Simulation summary

Calculations on cubic Te1 V3 (space group Pm-3n, cubic) with r²SCAN (remark: without LO-TO splitting) yield a top optical phonon of 281 cm-1.
Calculations on monoclinic Ba1 Fe1 Na2 O8 V2 (space group C2/m, monoclinic) with r²SCAN+U (remark: has imaginary modes; without LO-TO splitting) yield a top optical phonon of 906 cm-1.
With r²SCAN+rVV10, we obtain for monoclinic Au2 Ge1 S2 Se2 Sr1 (space group C2, monoclinic) (remark: without LO-TO splitting) a top optical phonon of 361 cm-1.
Calculations on cubic Cl6 Rb3 Sc1 (space group Fm-3m, cubic) with r²SCAN+rVV10 (remark: has imaginary modes; without LO-TO splitting) yield a top optical phonon of 319 cm-1.
With r²SCAN, we obtain for Sr3MoO6 (space group R-3) (remark: without LO-TO splitting) a top optical phonon of 752 cm-1.
With r²SCAN, we obtain for monoclinic P4 Re3 (space group C2/m, monoclinic) (remark: without LO-TO splitting) a top optical phonon of 457 cm-1.
Calculations on tetragonal Al1 Ga1 Se2 (space group I4/mcm, tetragonal) with r²SCAN (remark: has imaginary modes; without LO-TO splitting) yield a top optical phonon of 416 cm-1.
With r²SCAN+rVV10, we obtain for monoclinic H6 Mg1 O16 S4 (space group P21/c, monoclinic) (remark: without LO-TO splitting) a top optical phonon of 3134 cm-1.